First-principles data

protonolysis reaction SiH2Cl2(g) + HCl(g) → SiHCl3(g) + H2(g); ωB97X-D3(BJ); activation entropy at 298 K and 1 bar relative to the separated reactants on the singlet surface: -131.9 J/(mol K); ΔZPE‡ (singlet, relative to separated reactants): 1.7 kJ/mol
Si(111), with one H on each top Si atom, etch step (*Si)2SiBr2 + Br(g) → (*Si)SiBr3 + *Si• (Br• breaking the Si-Si back bond; once the site has reacted with 1 HBr), 1.15 nm² cell; HSE06-D3(BJ)//r2SCAN+rVV10 (remark: this method missed its lab check on barriers; its electronic state is in doubt; semilocal DFT tends to lower or remove radicals' barriers; the path was followed in a higher electronic state; the saddle covers only a later part of the step; the saddle covers only part of the step); energy barrier for the back reaction: 0.42 eV
Ta on the Mo site at the (112)[1-10] symmetric tilt grain boundary in C11b MoSi2, one solute atom per 0.82 nm²; GGA-PBEsol (remark: not checked against measurements); ΔE_seg for the lowest-energy segregation site, bulk MoSi2 substitutional reference (negative = attractive): -0.70 eV
clean (0001) facet of Co, reaction Ru(EtCp)2 → C14H17Ru* + H* (by C-H scission; Ru(EtCp)2 = bis(ethylcyclopentadienyl)ruthenium) at a full inhibitor layer of 3-hexyne (bound by hexyne → C6H9* + ½ H2; 3.4 per nm²), 1.47 nm² cell; r2SCAN+rVV10 (remark: not checked against measurements; a higher saddle may lie on the way; an unconfirmed saddle); apparent barrier (transition state vs. separated reactants): 1.43 eV; activation barrier from the adsorbed state: 2.18 eV; transition-state destabilization by the inhibitor (positive if raised), inhibited minus uninhibited surface at their respective best sites: 2.05 eV
adsorbed TMA on the clean MgO (100) facet, coverage 0.71 per nm², intact; r2SCAN+rVV10 (remark: not checked against measurements); binding energy relative to ½ Al2Me6(g) (negative = more stable than the free dimer): -1.47 eV
the aqueous equilibrium [PO(OH)3] ⇌ [PO2(OH)2]⁻ + H⁺; ωB97M-V/SMD//B3LYP-D4 with no outer waters and a literature proton hydration energy (remark: this method missed its lab check; the method's mean absolute error on like measurements is 4.1 log units); acidity constant pK_a at 25 °C: -0.6; standard Gibbs free energy of reaction at 25 °C: -3.3 kJ/mol
hydroxylated α-cristobalite SiO2(101) (4.9 OH/nm², single silanols), etch step (*O)3SiCl + HF(g) → (*O)2SiClF + *OH (HF breaking the Si-O back bond), 1.63 nm² cell; r2SCAN+rVV10; zero-point vibrational energy (ZPVE) correction to the barrier height from the adsorbed state: -0.07 eV; vibrational zero-point correction to the saddle-point energy relative to the infinitely separated reactants: 0.01 eV; change in zero-point energy upon adsorption, before reaction: 0.08 eV; zero-point energy difference, product minus isolated reactants: 0.10 eV
monoclinic HfO2, Co-on-Hf substitution, net spin 4 μB at charge -1 and 3 μB at charge -2; HSE06; offset ΔQ of the potential energy curve minima for charge states -1 and -2: 1.90 amu^½ Å; max. atomic displacement, -1/-2: 0.14 Å
originally bare GaN(10-10) in which 2.0 N per nm² were replaced by 3 Cl apiece, reaction N(surface) + 3 HCl(g) → 3 Cl(surface) + NH3(g), 0.99 nm² cell; rev-vdW-DF2//r2SCAN+rVV10 (remark: not checked against measurements); ΔE_r averaged over coverage from 0 to this value: -3.91 eV; ΔE_r averaged over the coverage interval starting at 1.0 nm⁻² and ending at this coverage: -3.67 eV
bare Cu(111), HfCl4 adsorbed on a full inhibitor layer of benzenethiol (bound by PhSH → C6H5S* + ½ H2; 5.4 per nm²), 1.48 nm² cell; transition-state theory on optB88-vdW//r2SCAN+rVV10 (remark: not checked against measurements; with estimated vibrations); common logarithm of k_des in s⁻¹ for the molecularly adsorbed species leaving intact at 150 °C: 12.0; common logarithm of k_des in s⁻¹ for the molecularly adsorbed species leaving intact at 250 °C: 12.9
sapphire (Al2O3), Mo-on-Al substitution, charge +3, no free-carrier scattering, 1e20 defects/cm³, averaged over directions; r2SCAN + T-matrix and Boltzmann transport (remark: this method missed its lab check on dopants that give free carriers; the defect's scattering is probably a little low; may not be converged in the phonon mesh); reduction in lattice thermal conductivity at room temperature: 34 %; added lattice thermal resistivity Δ(1/κ_L) at room temperature: 13 m K/kW
Ti5Si3 (#193), Co diffusing by the vacancy mechanism, on Ti's site, paired with a vacancy of Ti; RPBE on r2SCAN geometries (remark: not checked against measurements; activation energies built on it missed their lab check); migration barrier E_m (∥ [001]): 2.45 eV; upper limit on the migration energy for diffusion in all three dimensions: 3.07 eV; maximum saddle-point energy of the dopant-moving jumps, with the lowest dopant–vacancy pair as zero: 2.11 eV